First-principles data

1. isolated slab of 6 cation layers cleaved from bulk rutile GeO2 (P42/mnm) along the (101) plane, in-plane lattice constants optimized, areas taken before relaxation, unpassivated: r2SCAN+rVV10 (remark: not checked against measurements) mean interplanar spacing of cation planes 1 and 2 over both film surfaces, indexed from each surface inwards 2.383 Å, mean interplanar spacing of cation planes 2 and 3 over both film surfaces, indexed from each surface inwards 2.440 Å, mean interplanar spacing of cation planes 3 and 4 over both film surfaces, indexed from each surface inwards 2.419 Å
2. gas-phase insertion reaction of GeH2 with RhCl3 giving Rh(GeH2Cl)Cl2: ωB97M-V//ωB97X-D3(BJ) (remark: this method missed its lab check on activation energies; a ground state's spin is unsure) enthalpy of the singlet transition state for step 2 of 2 relative to the separated reactants at 298 K -314.7 kJ mol⁻¹
3. polar Pca2_1 Hf0.5Zr0.5O2(001) slab between the Ti faces of two TiN(111) electrodes shorted together, 8 cation planes thick, ordered alloy, rock-salt TiN strained to fit the film, abrupt single-domain model, polarization counted from cubic fluorite, with La in place of all the outermost cations and 1/2 O removed for each outermost cation at its top interface, polarized toward the top interface: r2SCAN+rVV10 (remark: not checked against measurements; sensitive to spin) internal electric field along the film normal (positive along the polarization) 0.4 MV/cm
4. polar orthorhombic (Pca21) Hf0.5Zr0.5O2 with Er on 6.25% of the cation sites and compensating vacancies on 1.56% of the O sites, (001) film at -2% biaxial strain, one quasi-random Hf15Zr15Er2O63 cell, uniform polarization reversal with the polar and spacer layers swapping roles: r2SCAN+rVV10 average anion displacement during polarization switching, measured against the cations 0.562 Å, effective charge of an anion over its travel -2.04 e
5. amorphous SiO2 with 4.1 F per nm², ligand transfer F* + Ga(CH3)3 → CH3* + GaF(CH3)2, which hands CH3 to a top Si atom (originally bonded to 3 O and 1 F), 1.45 nm² cell: transition-state theory on RPBE//r2SCAN+rVV10 (remark: r2SCAN+rVV10 missed its lab check on barriers; one patch of a glass that a learned potential made; the surface is metastable, as it has a lower form) log10 of the gas-surface reaction rate per open site in s⁻¹ at 1 Torr and 150 °C, gas phase as the initial state -21.8, log10 of the gas-surface reaction rate per open site in s⁻¹ at 1 Torr and 250 °C, gas phase as the initial state -17.8, log10 of the gas-surface reaction rate per open site in s⁻¹ at 1 Torr and 350 °C, gas phase as the initial state -15.1
6. InGaZnO4 (amorphous, low density, 5.24 g/cm³), O atom (bonded to 3 In and 1 Zn; to 2 In and 2 Zn without the defect; 3.03 Å from the defect) at an O vacancy with one H 4.2 Å away (charge -1; as H on metal; the missing O was bonded to 2 In and 1 Zn; the metals nearest to the vacant site are In at 1.6 Å, In at 1.8 Å, Zn at 2.2 Å, Zn at 2.6 Å and In at 3.4 Å): LAK on r2SCAN geometries (remark: such values missed their lab check; a learned potential made the glass; metals trap two of the electrons, and in HSE06 such forms are almost never as stable as charge +1) oxygen-17 quadrupolar coupling C_Q 2.03 MHz
7. diamond-cubic Ge [Fd-3m], Bi on Ge's site next to a vacancy of Ge, at the measured lattice, charge 0, spin 1/2, about Cs symmetry, nucleus: Ge with 4 Ge at 2.44 to 2.46 Å, 4.18 Å from the atom with the most spin, mean of 2 alike: hybrid DFT (HSE06) (remark: probably depends on the cell's size; sensitive to the k-mesh; rough, as it's sensitive to the k-mesh; the isotropic part lacks core polarization) ⁷³Ge Fermi contact hyperfine interaction -4.17 MHz, anisotropic ⁷³Ge hyperfine coupling constant b (A∥ = a + 2b) -1.26 MHz
8. cubic BN [F-43m, no. 216], point defect Zn_{i}: G₀W₀@r2SCAN + r2SCAN relaxation energies (remark: a lower state may be missing; the guest may have taken a host atom's site; not converged with the cell's size; the host's gap may be too narrow; not checked against measurements) (2+/0) transition level above the valence band 2.95 eV, (0/2−) transition level above the valence band 5.55 eV